First-principles data

PBEsol ΔSCF on r2SCAN+rVV10 geometries predicts that a C atom (in C12H31N4W; bonded to 3 H and C; one of 6 alike) of reacted W(NtBu)2(NMe2)2 (turned into C12H31N4W (with H from the slab, on O)) on α-quartz SiO2(0001) with 9.7 geminal silanols per nm² (coverage 0.70 per nm²) (remark: not checked against measurements; other products may be lower) has a core-level C 1s binding-energy shift (relative to C bonded to 3 H and C in gaseous W(NtBu)2(NMe2)2) of 0.12 eV. r2SCAN ΔSCF on r2SCAN+rVV10 geometries gives a C atom (in C4H10AlO; bonded to 3 H and C; one of 2 alike) of the adsorbed product of the step O-H* + AlMe2(OiPr) → O-AlMe(OiPr)* + CH4 on hydroxyl-covered (0001) face of alpha-Al$_{2}$O$_{3}$ bearing 15.3 bridged OH groups per square nanometre (adsorbed at an areal density of 0.73/nm²) (remark: not checked against measurements; the product may have lower forms) a core-level C 1s binding-energy shift (relative to C bonded to 3 H and C in gaseous AlMe2(OiPr)) of -1.31 eV, an initial-state part of the C 1s shift (relative to C bonded to 3 H and C in gaseous AlMe2(OiPr)) of -0.62 eV and a final-state (screening) part of the C 1s shift (relative to C bonded to 3 H and C in gaseous AlMe2(OiPr)) of -0.69 eV. r2SCAN ΔSCF on r2SCAN+rVV10 geometries predicts that a C atom (bonded to 3 H and Al; one of 2 alike) of intact adsorbed AlMe3 on bare (10$\bar{1}$0) face of AlN (adsorbed at an areal density of 1.08/nm²) (remark: not checked against measurements; at best metastable, as a reacted form is lower) has a core-level C 1s binding-energy shift (relative to C bonded to 3 H and Al in gaseous AlMe3) of -1.54 eV, an initial-state part of the C 1s shift (relative to C bonded to 3 H and Al in gaseous AlMe3) of -0.33 eV and a final-state (screening) part of the C 1s shift (relative to C bonded to 3 H and Al in gaseous AlMe3) of -1.21 eV. RPBE ΔSCF on r2SCAN+rVV10 geometries predicts that a C atom (bonded to 3 H and C; one of 4 alike) of intact adsorbed Hf(NEtMe)4 on bare Ru(0001) (coverage 0.63 per nm²) (remark: not checked against measurements) has a core-level C 1s binding-energy shift (relative to C bonded to 3 H and C in gaseous Hf(NEtMe)4, after adding the adsorbate-free surface's work function) of -0.52 eV.